According to LAK on r2SCAN geometries, an O atom (bonded to 2 In and 1 Ga; 2.47 Å from the defect) at an O vacancy (charge +2; the missing O was bonded to 3 In and 1 Ga; nearest metals In at 2.0 Å, In at 2.2 Å, Ga at 2.8 Å, In at 2.8 Å and In at 3.5 Å) in amorphous InGaZnO4 quenched at 270 K/ps (remark: such values missed their lab check; a learned potential made the glass; the structure isn't a minimum in HSE06; includes a lasting rearrangement of the glass) has a ¹⁷O C_Q of 5.09 MHz.
At the r2SCAN meta-GGA level, an O atom (bonded to 4 In; 2.61 Å from the defect) at interstitial H (charge -1; as H on metal; nearest metals In at 1.8 Å, In at 2.0 Å, In at 2.2 Å, In at 3.0 Å and In at 3.4 Å) in non-crystalline In2O3 (remark: such values missed their lab check; a learned potential made the glass; usually not the lowest form at this charge; includes a lasting rearrangement of the glass) shows a ¹⁷O C_Q of 2.99 MHz and an EFG asymmetry parameter η of 0.25.
According to LAK on r2SCAN geometries, an O atom (bonded to 1 In and 2 Ga; 2.88 Å from the defect) at interstitial H (charge -1; as H on metal; nearest metals Ga at 1.5 Å, In at 3.0 Å, In at 3.0 Å, Ga at 3.1 Å and Ga at 3.2 Å) in amorphous In-Ga oxide (In:Ga = 1:2) (remark: such values missed their lab check; a learned potential made the glass; usually not the lowest form at this charge) has a ¹⁷O C_Q of 4.61 MHz.
According to HSE06 on r2SCAN geometries, an O atom (bonded to 2 In and 2 Zn; 2.65 Å from the defect) at an O vacancy holding one H (charge -1; as H on metal; the missing O was bonded to 1 In, 1 Ga and 2 Zn; nearest metals In at 1.9 Å, Ga at 1.9 Å, Zn at 2.4 Å, Zn at 2.4 Å and Zn at 3.4 Å) in amorphous In-Ga-Zn oxide (In:Ga:Zn = 2:1:3) (remark: such values missed their lab check; a learned potential made the glass; it may ionize in a larger cell; metals trap two of the electrons, and in HSE06 such forms are almost never as stable as charge +1) has a ¹⁷O C_Q of 2.63 MHz.